Simulation summary

r²SCAN+rVV10 run on IO3 (space group P-1) finished: crystal density = 5.42 g/cc, decomposition energy ΔEd (compound minus competing phases) = 112 meV per atom, cohesive energy = 2.65 eV/atom